Calculated properties

DFT-r2SCAN run on VZnC [I4/mmm, no. 139] finished: heat of formation = -0.21 eV atom⁻¹
r²SCAN+rVV10 run on NiPtS2 [P1] finished: heat of formation = -0.48 eV atom⁻¹
DFT-r2SCAN run on CaMnN2 [P2_1/c, no. 14] finished: heat of formation = -0.83 eV atom⁻¹
DFT-r2SCAN run on Li4CaTeI4 [P3m1, no. 156] finished: heat of formation = -1.48 eV atom⁻¹
r²SCAN+rVV10 run on CrTa19Nb4S16 [Pm, no. 6] finished: heat of formation = -0.86 eV atom⁻¹
DFT-r2SCAN run on LuIrO4 [Cmmm] finished: heat of formation = -2.06 eV atom⁻¹
r²SCAN+rVV10 run on CuTa2Se5 [Cmcm, no. 63], NSP calculation finished: heat of formation = -0.74 eV atom⁻¹
DFT-PBEsol run on Nb8Fe15Ru [R-3m] finished: heat of formation = -0.16 eV atom⁻¹
r²SCAN+rVV10 run on nickel sulphide (NiS) [P-3m1, no. 164] finished: heat of formation = -0.39 eV atom⁻¹; vs experimental value: NiS (α): formation enthalpy = -82 kJ/mol, or -0.425 eV/atom
r²SCAN+rVV10 run on ZrSbAs [P4/mmm] finished: heat of formation = -0.60 eV atom⁻¹
DFT-r2SCAN run on HfTiMn3Al [R3m] finished: heat of formation = -0.23 eV atom⁻¹
DFT-HSE06 run on LiMnSiO4 [Pc, no. 7] finished: heat of formation = -2.28 eV atom⁻¹
r²SCAN+rVV10 run on Cu2Bi [Fm-3m] finished: heat of formation = 0.41 eV atom⁻¹
r²SCAN+U run on Na2FePdF7 [Imma, no. 74] finished: heat of formation = -2.44 eV atom⁻¹
DFT-r2SCAN run on GaV12O30 [Pmm2, no. 25] finished: heat of formation = -2.42 eV atom⁻¹
DFT-r2SCAN run on AlGe [R-3m, no. 166] finished: heat of formation = 0.26 eV atom⁻¹
r²SCAN+U run on CeMoO3 [Pnma, no. 62] finished: heat of formation = -2.94 eV atom⁻¹
r²SCAN+rVV10 run on Ni3BiN [P6_3/mmc, no. 194] finished: heat of formation = 0.33 eV atom⁻¹
r²SCAN+U run on YCu6O8 [Fm-3m, no. 225] finished: heat of formation = -1.26 eV atom⁻¹
r²SCAN+rVV10 run on Ge5C2F2 [P-1] finished: heat of formation = -0.66 eV atom⁻¹
r²SCAN+U run on manganous ferrite (MnFe2O4) [Cmcm, no. 63] finished: heat of formation = -1.74 eV atom⁻¹; vs experimental value: MnFe2O4 (Fd-3m): formation enthalpy = -1226.3 kJ/mol (298 K)
DFT-r2SCAN run on Lu2MoO5 [Cmcm] finished: heat of formation = -3.02 eV atom⁻¹
r²SCAN+rVV10 run on Sb2SiS6 [P-4, no. 81] finished: heat of formation = -0.40 eV atom⁻¹
DFT-r2SCAN run on Fe9Be9AlSi8 [I4mm, no. 107] finished: heat of formation = -0.22 eV atom⁻¹